r2SCAN+rVV10 run on C12H14O2S (P-1) finished: electrons per atom (filled shells, C 2p) = 2.9, band centre from the valence band top (filled shells, C 2p) = -4.81 eV, electrons per atom (filled shells, H 1s) = 0.7, band centre from the valence band top (filled shells, H 1s) = -5.31 eV, electrons per atom (filled shells, O 2p) = 4.5, band centre from the valence band top (filled shells, O 2p) = -4.07 eV
r2SCAN+rVV10 run on PdTe2Y3 (C2/m) finished: electrons per atom (filled shells, Te 5p) = 4.6, band centre from the Fermi level (filled shells, Te 5p) = -3.94 eV
DFT (r2SCAN) run on Fe4Si6Y (I-42m) finished: electrons per atom (filled shells, Y 4d) = 2.3, band centre from the Fermi level (filled shells, Y 4d) = -3.25 eV, electrons per atom (filled shells, Fe 3d) = 7.1, band centre from the Fermi level (filled shells, Fe 3d) = -1.87 eV, electrons per atom (filled shells, Si 3p) = 2.7, band centre from the Fermi level (filled shells, Si 3p) = -3.63 eV
DFT (r2SCAN) run on AgS3SnY (C2/m) finished: electrons per atom (filled shells, Ag 4d) = 9.8, band centre from the valence band top (filled shells, Ag 4d) = -3.70 eV, electrons per atom (filled shells, Y 4d) = 1.8, electrons per atom (filled shells, Sn 5s) = 1.9, band centre from the valence band top (filled shells, Sn 5s) = -5.69 eV, electrons per atom (filled shells, Sn 5p) = 1.5
DFT (r2SCAN) run on GaNi6Pt5 (Immm) finished: electrons per atom (filled shells, Ni 3d) = 8.8, band centre from the Fermi level (filled shells, Ni 3d) = -2.00 eV, electrons per atom (filled shells, Pt 5d) = 9.0, band centre from the Fermi level (filled shells, Pt 5d) = -3.79 eV, electrons per atom (filled shells, Ga 4s) = 1.2, band centre from the Fermi level (filled shells, Ga 4s) = -7.81 eV
r2SCAN+rVV10 run on Ag3SiTe4 (I-42m) finished: electrons per atom (filled shells, Ag 4d) = 9.8, band centre from the Fermi level (filled shells, Ag 4d) = -4.06 eV, electrons per atom (filled shells, Si 3p) = 2.5, electrons per atom (filled shells, Te 5s) = 1.8, band centre from the Fermi level (filled shells, Te 5s) = -11.25 eV, electrons per atom (filled shells, Te 5p) = 4.5
r2SCAN+rVV10 run on C14H18Br2N2O2 (P21/c) finished: electrons per atom (filled shells, C 2p) = 2.7, band centre from the valence band top (filled shells, C 2p) = -5.06 eV, electrons per atom (filled shells, H 1s) = 0.6, band centre from the valence band top (filled shells, H 1s) = -5.35 eV, electrons per atom (filled shells, O 2p) = 4.6, band centre from the valence band top (filled shells, O 2p) = -3.58 eV
r2SCAN+rVV10 run on Bi2SbSc4Te (P2/m) finished: electrons per atom (filled shells, Te 5p) = 4.7, band centre from the Fermi level (filled shells, Te 5p) = -4.39 eV